DFT results

Formula; Symmetry; Case; Method; WF [eV]; experimental value
TiPd2Al3(102) surface; P4/mmm, #123; -; r2SCAN meta-GGA; 4.33; -
MnGa4(110) surface; Im-3m, #229; -; r2SCAN meta-GGA; 3.90; -
Cu3Sn; P63/mmc; (0001) surface; r2SCAN meta-GGA; 4.65; -
In4SiS4; Pa-3; (111) surface; r2SCAN meta-GGA; 5.45; -
Sr3MnN3(10-12) surface; P6_3/m, #176; -; r2SCAN meta-GGA; 2.29; -
Ca5Si3; I4/mcm; (001) surface; DFT (PBEsol); 3.84; -
Ti2VO5(110) surface; Cmcm, #63; -; r2SCAN meta-GGA; 3.63; -
ScNbN2; P63/mmc; (10-10) surface; r2SCAN meta-GGA; 3.19; -
Th2C; R-3m; (0001) surface; r2SCAN+D4; 3.51; -
Fe3AlSi2(111) surface; P4/mmm, #123; spin-unpolarized; r2SCAN meta-GGA; 4.73; -
SrPd2Bi2(103) surface; P2_1/m, #11; -; r2SCAN+rVV10; 3.89; -
Fe2NiB; Pnma; (110) surface; r2SCAN meta-GGA; 4.62; -
rhombohedral Bi; R-3m; (0001) surface; r2SCAN meta-GGA; 4.05; Bi (R-3m): work function 4.22 eV (photoelectric)
Mn3Co2RhAs3(140) surface; Amm2, #38; -; r2SCAN meta-GGA; 4.36; -
Zr3Se; P42/n; (211) surface; r2SCAN meta-GGA; 3.59; -
KCu4Se3(101) surface; P4/mmm, #123; -; r2SCAN meta-GGA; 3.96; -